Computed values

We ran r²SCAN on a vanadium dopant on a gallium site in monoclinic Ga₂O₃ (defect charge +2, Ga site with CN = 4, host d(Ga–O) = 1.84–1.87 Å) (remark: such values missed their lab check, which had only other elements) and found that its initial-state contribution to the Ga 2p XPS binding-energy shift from the pristine crystal, averaged over 2 atoms 3.1 Å from the defect centre is 1.00 eV, its Ga 2p binding energy shift from the defect-free crystal in the initial-state approximation, for one atom 3.4 Å from the defect centre (lower value of 2 site types at this distance) is 0.70 eV and its gallium 2p initial-state chemical shift in binding energy, referenced to the perfect lattice and averaged over the 2 atoms in the higher-valued of 2 distinct sets lying 3.4 Å from the centre of the defect is 0.86 eV. We ran r²SCAN on a gallium-site vacancy in cubic GaAs (defect charge of -3) (remark: such values missed their lab check, which had only other elements; one k-point can split like atoms by about 0.3 eV) and found that its initial-state contribution to the Ga 2p XPS binding-energy shift from the pristine crystal, averaged over 12 atoms 3.9 Å from the defect centre is -0.80 eV. We ran r²SCAN on fluorine at an interstitial site next to an aluminum dopant on a gallium site in wurtzite GaN (space group P6₃mc) (defect charge of -1) (remark: such values missed their lab check, which had only other elements) and found that its initial-state contribution to the Ga 2p XPS binding-energy shift from the pristine crystal, averaged over 2 atoms 2.4 Å from the defect centre is -0.54 eV, its initial-state contribution to the Ga 2p XPS binding-energy shift from the pristine crystal, averaged over 2 atoms 2.7 Å from the defect centre is -0.34 eV, its initial-state contribution to the Ga 2p XPS binding-energy shift from the pristine crystal, averaged over 2 atoms 3.4 Å from the defect centre is -0.46 eV, its Ga 2p XPS binding energy shift from the pristine host (initial-state approximation, one atom 3.5 Å away from the defect center) is -0.34 eV and its Ga 2p XPS binding energy shift from the pristine host (initial-state approximation, one atom 3.6 Å away from the defect center) is -0.55 eV. When an antimony dopant on a gallium site in InGaZnO₄ (space group P2/m) (+2 charge state, Ga and Zn arranged in ordered rows) is calculated with r²SCAN (remark: such values missed their lab check, which had only other elements), the Ga 2p XPS binding energy shift from the pristine host (initial-state approximation, one atom 3.2 Å away from the defect center) is 1.06 eV, the initial-state contribution to the Zn 2p XPS binding-energy shift from the pristine crystal, averaged over 2 atoms 3.3 Å from the defect centre is 1.04 eV, the initial-state contribution to the Ga 2p XPS binding-energy shift from the pristine crystal, averaged over 2 atoms 3.4 Å from the defect centre is 0.81 eV, the initial-state contribution to the Zn 2p XPS binding-energy shift from the pristine crystal, averaged over 4 atoms 3.4 Å from the defect centre is 0.77 eV and the In 3d XPS binding energy shift from the pristine host (initial-state approximation, one atom 3.7 Å away from the defect center) is 0.65 eV. We ran r²SCAN on the gallium self-interstitial in 3C-GaP (defect charge of +1) (remark: such values missed their lab check, which had only other elements) and found that its Ga 2p XPS binding energy shift from the pristine host (initial-state approximation, one atom 0.0 Å away from the defect center) is -0.09 eV, its initial-state contribution to the Ga 2p XPS binding-energy shift from the pristine crystal, averaged over 4 atoms 2.6 Å from the defect centre is 0.63 eV, its initial-state contribution to the P 2p XPS binding-energy shift from the pristine crystal, averaged over 6 atoms 2.8 Å from the defect centre is 0.53 eV and its initial-state contribution to the Ga 2p XPS binding-energy shift from the pristine crystal, averaged over 5 atoms 4.5 Å from the defect centre is 0.27 eV.